{"compound": "PaPb3", "space_group": "Pm-3m, cubic", "method": "GGA-PBEsol", "crystallographic density Dx [g/cm^3]": 13.30, "energy above the lowest-energy combination of other phases [meV atom⁻¹]": -25, "N(EF) [per eV per atom]": 1.03}
{"compound": "Nd2O2(O2)", "space_group": "C2/m", "method": "r²SCAN", "crystallographic density Dx [g/cm^3]": 6.70, "energy above the lowest-energy combination of other phases [meV atom⁻¹]": -59}
{"compound": "Hg2P4PbSi", "space_group": "I-4, tetragonal", "method": "r²SCAN", "crystallographic density Dx [g/cm^3]": 6.59, "energy above the lowest-energy combination of other phases [meV atom⁻¹]": 107, "cohesion energy [eV per atom]": 2.72}
{"compound": "HfNTi", "space_group": "P3m1, trigonal", "method": "r²SCAN", "crystallographic density Dx [g/cm^3]": 9.53, "energy above the lowest-energy combination of other phases [meV atom⁻¹]": 64, "cohesion energy [eV per atom]": 6.65, "N(EF) [per eV per atom]": 0.84}
{"compound": "AuLa2Rh", "space_group": "P2_1/m, monoclinic", "method": "r²SCAN", "crystallographic density Dx [g/cm^3]": 9.23, "energy above the lowest-energy combination of other phases [meV atom⁻¹]": 4, "cohesion energy [eV per atom]": 5.03, "N(EF) [per eV per atom]": 0.70}
{"compound": "CaMnSnO4", "space_group": "Imma", "method": "r2SCAN+U", "crystallographic density Dx [g/cm^3]": 4.87, "energy above the lowest-energy combination of other phases [meV atom⁻¹]": 76}
{"compound": "FePd2", "space_group": "I4_1/amd, tetragonal", "method": "r²SCAN", "crystallographic density Dx [g/cm^3]": 10.49, "energy above the lowest-energy combination of other phases [meV atom⁻¹]": 19, "cohesion energy [eV per atom]": 4.43, "N(EF) [per eV per atom]": 0.64}
{"compound": "Sc6Te2Zn", "space_group": "P-62m, hexagonal", "method": "r²SCAN", "crystallographic density Dx [g/cm^3]": 4.88, "energy above the lowest-energy combination of other phases [meV atom⁻¹]": 11, "cohesion energy [eV per atom]": 4.05, "N(EF) [per eV per atom]": 0.98}